Task: estimate the HSE result for substitutional Se on the P site in In3AsP2 (Cc) (on the 4a site, fractional coordinates 0.38, 0.42, 0.13).
Answer: (0/+) thermodynamic transition level above the valence band edge 1.07 eV and donor ionization energy (0/+) 0.00 eV

Q: What does HSE give for substitutional W on the Sb site in double perovskite YBa2SbO6?
A: The (0/+) thermodynamic transition level above the valence band edge is 3.73 eV, the donor ionization energy (0/+) is 1.99 eV, the acceptor ionization energy (−/0) is 4.36 eV and the (−/0) thermodynamic transition level below the conduction band edge is 1.36 eV.

Q: What does r2SCAN with HSE06 band edges give for S on O's site in CaSe2O5 (Pbca) (site 8c at 0.24 0.13 0.77) (remark: further charges may be stable)?
A: The (+/2+) thermodynamic transition level above the valence band edge is 0.90 eV, the (+/2+) thermodynamic transition level below the conduction band edge is 4.00 eV, the (0/+) thermodynamic transition level above the valence band edge is 0.95 eV and the donor ionization energy (0/+) is 3.95 eV.

Q: What does HSE give for antisite S on the Cd sublattice in CdHg3S4 (Pmn2_1) (remark: further charges may be stable)?
A: The (2+/3+) thermodynamic transition level above the valence band edge is 0.02 eV, the (2+/3+) thermodynamic transition level below the conduction band edge is 0.87 eV, the (+/2+) thermodynamic transition level above the valence band edge is 0.35 eV, the (+/2+) thermodynamic transition level below the conduction band edge is 0.54 eV, the (0/+) thermodynamic transition level above the valence band edge is 0.57 eV and the donor ionization energy (0/+) is 0.32 eV.

Task: estimate the HSE result for substitutional Al on the Zn site in Zn2HgMgS4 (I-42m).
Answer: (0/+) thermodynamic transition level above the valence band edge 2.65 eV and donor ionization energy (0/+) 0.03 eV

Task: estimate the HSE result for substitutional F on the S site in GeSiS4 (I-4).
Answer: (0/+) thermodynamic transition level above the valence band edge 1.85 eV, donor ionization energy (0/+) 1.73 eV, acceptor ionization energy (−/0) 2.09 eV and (−/0) thermodynamic transition level below the conduction band edge 1.49 eV

Task: estimate the r2SCAN with HSE06 band edges result for a C vacancy in 21R-SiC (R3m) (on the 3a site, fractional coordinates 0, 0, 0.13).
Answer: (+/2+) thermodynamic transition level above the valence band edge 1.72 eV, (+/2+) thermodynamic transition level below the conduction band edge 1.01 eV, (0/+) thermodynamic transition level above the valence band edge 2.08 eV and donor ionization energy (0/+) 0.66 eV

Task: estimate the r2SCAN with HSE06 band edges result for substitutional O on the N site in β-Al2Ca3N4 (8f (0.16, 0.07, 0.58)).
Answer: (0/+) thermodynamic transition level above the valence band edge 3.69 eV and donor ionization energy (0/+) 0.06 eV

Task: estimate the r2SCAN with HSE06 band edges result for an O vacancy in double perovskite DyBa2SbO6 (remark: further charges may be stable; 4f levels left out).
Answer: (+/2+) thermodynamic transition level above the valence band edge 2.54 eV, (+/2+) thermodynamic transition level below the conduction band edge 3.10 eV, (0/+) thermodynamic transition level above the valence band edge 2.66 eV and donor ionization energy (0/+) 2.98 eV

Task: estimate the r²SCAN result for a N interstitial in w-AlN.
Answer: (2+/3+) thermodynamic transition level above the valence band edge -0.53 eV, (+/2+) thermodynamic transition level above the valence band edge -0.03 eV, (0/+) thermodynamic transition level above the valence band edge 1.70 eV, acceptor ionization energy (−/0) 2.13 eV and (3−/−) thermodynamic transition level above the valence band edge 4.40 eV

Task: estimate the r2SCAN with HSE06 band edges result for substitutional Na on the Li site in B1 LiH.
Answer: (0/2+) thermodynamic transition level above the valence band edge 0.96 eV and (0/2+) thermodynamic transition level below the conduction band edge 3.01 eV

Q: What does r2SCAN with HSE06 band edges give for a Cd vacancy in CdCu2GeTe2S2 (C2)?
A: The acceptor ionization energy (−/0) is 0.07 eV, the (−/0) thermodynamic transition level below the conduction band edge is 0.97 eV, the (2−/−) thermodynamic transition level above the valence band edge is 0.14 eV and the (2−/−) thermodynamic transition level below the conduction band edge is 0.90 eV.

Q: What does r2SCAN+rVV10 with HSE06 band edges give for Ru on In's site in zinc-blende InP (F-43m)?
A: The (0/+) thermodynamic transition level above the valence band edge is 0.79 eV, the donor ionization energy (0/+) is 0.63 eV, the acceptor ionization energy (−/0) is 1.28 eV and the (−/0) thermodynamic transition level below the conduction band edge is 0.14 eV.

Q: What does r2SCAN with HSE06 band edges give for Al on Si's site in SrGa2Si2O8 (C2/c) (site 8f at 0.14 0.42 0.9)?
A: The (0/+) thermodynamic transition level above the valence band edge is 0.28 eV, the donor ionization energy (0/+) is 5.58 eV, the acceptor ionization energy (−/0) is 1.24 eV and the (−/0) thermodynamic transition level below the conduction band edge is 4.62 eV.

Q: What does r2SCAN with HSE06 band edges give for H at an interstitial site in ZrCuKSe3 (Cmcm)?
A: The (−/+) thermodynamic transition level above the valence band edge is 0.65 eV and the (−/+) thermodynamic transition level below the conduction band edge is 0.36 eV.

Q: What does HSE give for H at an interstitial site in CaAl2Si2-type Cd2BaAs2?
A: The (−/+) thermodynamic transition level above the valence band edge is 0.63 eV and the (−/+) thermodynamic transition level below the conduction band edge is 0.36 eV.

Task: estimate the r2SCAN+rVV10 with HSE06 band edges result for antisite Pa on the Sn sublattice in Sn2PaK3S6 (C2/m) (remark: further charges may be stable).
Answer: (2+/3+) thermodynamic transition level above the valence band edge 0.46 eV, (2+/3+) thermodynamic transition level below the conduction band edge 1.60 eV, (0/2+) thermodynamic transition level above the valence band edge 1.13 eV and (0/2+) thermodynamic transition level below the conduction band edge 0.93 eV

Task: estimate the HSE result for an Al vacancy in Al2CaSr5O8F2 (Fmm2) (remark: further charges may be stable).
Answer: (3−/−) thermodynamic transition level above the valence band edge 2.15 eV and (3−/−) thermodynamic transition level below the conduction band edge 3.84 eV

Q: What does HSE give for Cl on O's site in SrSc2(SeO3)4 (P-1) (site 2i at 0.15 0.65 0.9)?
A: The (0/+) thermodynamic transition level above the valence band edge is 2.85 eV, the donor ionization energy (0/+) is 2.78 eV, the acceptor ionization energy (−/0) is 3.24 eV and the (−/0) thermodynamic transition level below the conduction band edge is 2.38 eV.

Q: What does DD-RSH-CAM give for substitutional Zr on the La site in LaSrSbTe (R3m)?
A: The (0/+) thermodynamic transition level above the valence band edge is 0.91 eV and the donor ionization energy (0/+) is 0.01 eV.

Task: estimate the r2SCAN with HSE06 band edges result for Ti vacancy in Hf3TiO8 (P-1) (remark: further charges may be stable).
Answer: (0/+) thermodynamic transition level above the valence band edge 0.57 eV, donor ionization energy (0/+) 4.01 eV, (3−/0) thermodynamic transition level above the valence band edge 1.83 eV, (3−/0) thermodynamic transition level below the conduction band edge 2.75 eV, (4−/3−) thermodynamic transition level above the valence band edge 1.98 eV and (4−/3−) thermodynamic transition level below the conduction band edge 2.61 eV

Q: What does HSE give for a F vacancy in InYF6 (Fm-3m)?
A: The (0/+) thermodynamic transition level above the valence band edge is 6.03 eV, the donor ionization energy (0/+) is 2.27 eV, the acceptor ionization energy (−/0) is 6.33 eV and the (−/0) thermodynamic transition level below the conduction band edge is 1.96 eV.

Task: estimate the PBE0 result for a complex of substitutional S on the O site and substitutional C on the O site in α-quartz SiO2 (P3_221).
Answer: (0/+) thermodynamic transition level above the valence band edge 3.97 eV

Q: What does HSE give for antisite S on the Tl sublattice in BiTlS2 (R-3m) (remark: further charges may be stable)?
A: The (0/+) thermodynamic transition level above the valence band edge is 0.83 eV and the donor ionization energy (0/+) is 0.00 eV.